clean (111) surface of rhodium, C atom (in C2H6NSi; bonded to 3 H and N; one of 2 alike) of reacted SiH3(NMe2) (split into C2H6NSi (on Rh) and 3 × H (on Rh)), adsorbate coverage of 1.01 per nm²
functional: r2SCAN ΔSCF on r2SCAN+rVV10 geometries
remark: not checked against measurements; other products may be lower
initial-state part of the C 1s shift (relative to C bonded to 3 H and N in gaseous SiH3(NMe2), after adding the adsorbate-free surface's work function): 1.06 eV

reaction Ti(CH3CH(CH3)O)(NH2)* → Ti(CH3CH(CH3)OH)(NH)* on N/Ti-terminated TiN(100)
functional: RPBE//rev-vdW-DF2
forward activation barrier from the adsorbed reactant: 2.23 eV

Si(111) surface with all other surface sites capped by H, reaction Cl* + H* → HCl(g) (recombinative desorption) at two neighbouring top atoms (Si-Cl and Si-H), surface cell area 1.15 nm²
functional: RPBE//r2SCAN+rVV10
remark: r2SCAN+rVV10 missed its lab check on barriers; the saddle may be that of another motion
activation energy: 2.90 eV
reverse barrier from the adsorbed products: 0.02 eV
overall activation energy, largest rise from any state to a later one, with desorption included: 2.90 eV

amorphous HfO2 with 6.7 OH per nm², tetrakis(dimethylamido)hafnium adsorbed on a full inhibitor layer of butylphosphonic acid (bound by BuPO3H2 + OH* → PC4H10O3* + H2O; 3.3 per nm²), less one molecule per cell,, 1.19 nm² cell
functional: transition-state theory on rev-vdW-DF2//r2SCAN+rVV10
remark: not checked against measurements; one patch of a glass that a learned potential made; with estimated vibrations
Arrhenius activation energy for molecular desorption (250 °C): 0.86 eV
150 °C rate constant for desorption as the intact molecule, as log10(k/s⁻¹): 8.8
250 °C rate constant for desorption as the intact molecule, as log10(k/s⁻¹): 10.8
350 °C rate constant for desorption as the intact molecule, as log10(k/s⁻¹): 12.1

aqueous-phase F⁻ attack that cleaves the Si–N bond of the SiN_x model cluster SiF₃-NHSiH₃, no further explicit waters, etchant at 1 mol/L, associative path
functional: LC-ωPBE-D3(BJ)/SMD//B3LYP-D4
remark: this method missed its lab check; rough, as its top isn't a saddle; with so few waters the separated reactants lie too high, so the etchant seems too reactive; ωB97M-V's Si-N barriers are far below those from measured etch rates
largest free energy barrier at 25 °C measured from the reactants or any preceding minimum: 235.0 kJ/mol
log10(k_Eyring/s⁻¹) per bond at 25 °C with 1 mol/L etchant: -28.4

porous OSG (SiCOH) network of composition Si₂₇C₁₈O₄₅H₅₄ with three Si atoms for every two methyl groups, reaction Si-O + H2O → Si-OH + H-O of one molecule with one Si-O bond, at one 1.63 Å bond picked for a low product, with the attacked Si bonded to 3 O and 1 C, and the leaving O to 2 Si at an angle of 160° to the bond, in the product
functional: r2SCAN+rVV10
remark: the glass is a bond-switching model
Bader charge on the attacked Si atom: 3.15 e
Bader charge on the leaving O atom: -1.51 e
net Bader charge on the reacting molecule's O: -1.48 e
q_Bader(transferred H): 0.69 e

pre-reaction complex of the gas-phase addition MoO₂Br₂ + H₂O → MoO(OH)₂Br₂, spin-zero state
functional: r2SCAN-D4//ωB97X-D3(BJ)
remark: not checked against measurements
enthalpy change from the free reactants at 298 K: -31.3 kJ/mol

free-standing (110) film of 12 cation layers cut from zinc blende (F-43m) AlN, hkl relative to a 4.4 Å × 4.4 Å × 4.4 Å cell, unpassivated
functional: LDA on r2SCAN+rVV10 geometries
remark: not checked against measurements
γ_surf (mean of both faces): 2.59 J m⁻²
E − E_bulk(wurtzite, P63mc): 408.4 meV per cation
energy of the crystal that it was cut from relative to the bulk wurtzite (P63mc) phase: 45.3 meV per cation
size of the vacuum-level shift from one face to the other: 0.00 eV

gaseous Li(MeCp), name: (methylcyclopentadienyl)lithium
functional: binary-encounter-Bethe (BEB) theory on Hartree-Fock orbitals with an ωB97M-V threshold
remark: not checked against measurements
total electron impact ionisation cross-section at 50 eV: 15.4 Å²
total electron impact ionisation cross-section at 70 eV: 16.0 Å²
total electron impact ionisation cross-section at 100 eV: 15.3 Å²
total electron impact ionisation cross-section at 200 eV: 11.9 Å²
total electron impact ionisation cross-section at 500 eV: 6.87 Å²
total electron impact ionisation cross-section at 1000 eV: 4.14 Å²

Mo(NH₂)F₅* → Mo(NH₂)F₄* + F* on the Mo/N-terminated β-Mo₂N(001) surface
functional: optB88-vdW//rev-vdW-DF2
remark: the same calculation in rev-vdW-DF2 missed its lab check
forward activation barrier from the adsorbed reactant: 0.27 eV

reaction Ti(CH3CH(CH3)O)2* → Ti(CH3CH(CH3)O)(CH3C(CH3)O)* + H* on Si-terminated C54-TiSi2(111)
functional: r2SCAN+rVV10//rev-vdW-DF2
remark: the same calculation in rev-vdW-DF2 missed its lab check; the barrier may be too low, as DFT didn't follow the whole path
forward activation barrier from the adsorbed reactant: 1.24 eV

the gas-phase reaction ReO3(OiPr) → ReO3(OH) + propene
functional: transition-state theory on ωB97M-V//PBE0-D3(BJ)
remark: not checked against measurements
log10 k_uni (s⁻¹) in the high-pressure limit at 200 °C: -6.3
log10 k_uni (s⁻¹) in the high-pressure limit at 300 °C: -2.8
log10 k_uni (s⁻¹) in the high-pressure limit at 400 °C: -0.3